Computed values

We ran PET-OMat-S (machine-learned potential) on the zirconium vanadium palladium silicide Zr2VPd3Si3 (No. 38) and found that its ΔHf is -0.8 eV/atom. When the calcium silver vanadium oxide Ca2Ag3VO6 (No. 70) is calculated with PBE+U, the volume per atom is 13 Å^3/atom. We ran MACE-MPA-0 (machine-learned potential) on stannite Cu2ZnSnS4 (uniaxial strain ε = -1% along [001]) and found that its ΔE vs. the undeformed cell is 0.252 meV atom⁻¹ and its σ (uniaxial, tension positive) is -0.388 GPa. We ran SevenNet-l3i5 (machine-learned potential) on SiGeN2F2 (No. 65) (remark: doubtful: it includes the strain energy of another functional's geometry) and found that its ΔHf is -1.1 eV/atom. We ran PBEsol+D3(BJ) on CuPt-ordered InGaSb2 (R3m) (-2% biaxial strain in the (0001) plane) and found that its calculated band gap is 0.0 eV. When unstrained Ga0.5In0.5Sb (alloy, F-43m) is measured, the band gap is 0.43 eV. We ran rev-vdW-DF2 on TiSeTe (No. 160) and found that its volume per atom is 25 Å^3/atom. When the Ag-In-Sn compound Ag6InSn (No. 123) is calculated with PBE (remark: without LO-TO splitting), the highest Γ-point phonon frequency is 138 cm^-1. We ran PBE+SOC on face-centered cubic Al and found that its density of states N(E) averaged over approximately EF ± 0.2 eV is 0.400 states/eV per atom and its average Fermi velocity is 15.03 10⁵ m/s. We ran MACE-MPA-0 (machine-learned potential) on Li3Bi (Fm-3m) (on the lattice of Li3Zn) (remark: without LO-TO splitting) and found that its highest Γ-point phonon frequency is 378 cm^-1. When Ge3Ga2Se6 (No. 160) is calculated with MS2 (remark: doubtful: it includes the strain energy of another functional's geometry), the ΔHf is -0.3 eV/atom. When Cd5S2SeTe2 (I-4m2) is calculated with Stillinger-Weber (force field), the volume per atom is 29 Å^3/atom. We ran PBE on the hafnium zirconium titanium silicide HfZrTi2Si4 (No. 47) (remark: doubtful: it includes the strain energy of another functional's geometry) and found that its ΔHf is -0.5 eV/atom. When Cs3RbLi2In2F12 (No. 160) is calculated with PET-MAD-S 1.6 (machine-learned potential), the ΔHf is -3.0 eV/atom. When the Fe-Pt-Pd-Ni compound FePtPdNi (No. 47) is calculated with PBEsol, the unit-cell parameter a is 3.616 Å, the b lattice parameter is 3.793 Å, the lattice parameter c is 3.811 Å, the volumetric mass density is 13.22 g/cc and the mean distance to the closest neighbouring atom is 2.620 Å. When TiSiO4 (P63mc) (+1% biaxial strain in the (0001) plane) is calculated with GW (G₀W₀@PBEsol), the calculated minimum vertical band gap is 7.112 eV. When the tin tungsten oxide SnWO5 (No. 107) is calculated with PET-MAD-S 1.6 (machine-learned potential), the lowest ω_opt(Γ) (< 0 if imaginary) is -163.2 cm^-1. When cubic CoO (No. 225) is calculated with PET-OMat-S (machine-learned potential) (remark: not the ground state), the bulk modulus K is 163 GPa. In the lab, CoO (Fm-3m) shows a bulk modulus of 185 GPa (polycrystal, 298 K). We ran r2SCAN on the Ti-Nb compound Ti9Nb (No. 187) (at p = 10 GPa) and found that its volume per atom is 16 Å^3/atom. When the Na-In compound NaIn (No. 227) is calculated with MS2, the density of states N(E) averaged over approximately EF ± 0.2 eV is 0.245 states/eV per atom and the average Fermi velocity is 7.454 10⁵ m/s. When a 2D sheet of tungsten sulfide WS2 is calculated with r2SCAN, the electron affinity is 4.0 eV. When Hg2Mg4Se5Te (No. 156) is calculated with HSE06, the calculated band gap is 0.6 eV. We ran PET-OMat-S (machine-learned potential) on Hg2Zn3SeTe4 (No. 44) (biaxially strained by +3% in the (001) plane, cell otherwise fixed) and found that its ΔE vs. the undeformed cell is 14.18 meV atom⁻¹ and its mean in-plane stress σ∥ (positive = tensile) is 2.274 GPa. When the Cs-Rb compound CsRb (No. 123) is calculated with PW91, the density of states N(E) averaged over approximately EF ± 0.2 eV is 0.985 states/eV per atom and the average Fermi velocity is 4.525 10⁵ m/s. We ran SevenNet-l3i5 (machine-learned potential) on the calcium strontium tin selenide CaSrSn2Se6 (No. 225) and found that its Debye temperature ΘD from the average sound velocity is 196.9 K.